DFT results

Compound & System & Functional & Remark & Initial-state contribution to the O 1s binding energy shift from the average over O atoms in the defect-free film [eV] & Initial-state oxygen 1s core-electron binding energy minus that of the same atom without the defect [eV] \\
\hline
a-InGaO (In:Ga = 1:1) & O atom (bonded to 2 In and 1 Ga; 1.76 Å from the defect) at interstitial H (charge -1; as a hydroxyl; nearest metals Ga at 2.4 Å, Ga at 2.5 Å, In at 2.7 Å, In at 2.7 Å and Ga at 2.7 Å) & r2SCAN meta-GGA & not checked against measurements; a learned potential made the glass; metals trap two of the electrons, and in HSE06 such forms are almost never as stable as charge +1; includes a lasting rearrangement of the glass; without the cell's charged background, about 0.2 eV higher per unit of positive charge; with the core hole its sign may differ & -0.17 & 0.25 \\